Compound & System & Theory & Remark & C_Q (e²qQ/h) of ¹¹⁵In [MHz] & Quadrupolar asymmetry parameter η_Q \\
\hline
amorphous InGaZnO4 of low density (5.53 g/cm³) & In atom (bonded to 5 O; 2.66 Å from the defect) at interstitial H (charge +1; as a hydroxyl; nearest metals Ga at 2.5 Å, In at 2.7 Å, In at 2.7 Å, In at 2.8 Å and Zn at 3.1 Å) & r2SCAN meta-GGA & such values missed their lab check, which had only other elements; a learned potential made the glass & 98 & 0.82 \\